compound, case, functional, remark, ⁸⁹Y isotropic hyperfine coupling constant [MHz], ⁸⁹Y dipolar hyperfine coupling constant T (A∥ = A_iso + 2T) [MHz]
C-type yttrium sesquioxide, "Ni_Y, charge 0, spin 1/2, on the Y site with 6 O at a mean 2.28 Å, about Ci symmetry, nucleus: Y with 6 O at 2.23 to 2.34 Å, 3.96 Å from the atom with the most spin, mean of 2 alike", DD-PBE0 on HSE06 geometries, hardly checked against measurements for such a metal; the isotropic part lacks core polarization, 0.46, 0.31